BaFe2(PO4)2 in No. 1, temp. 300 K by r2SCAN+U -> lattice thermal conductivity within one 100 nm grain (a) 2.9 W/(m K), lattice thermal conductivity within one 100 nm grain (b) 3.0 W/(m K), lattice thermal conductivity within one 100 nm grain (c) 1.5 W/(m K)
Li3VO4 in Pnma, at 300 K by r2SCAN -> median free path (heat carriers) 55 nm, median speed (heat carriers) 3.4 km/s, median lifetime (heat carriers) 14 ps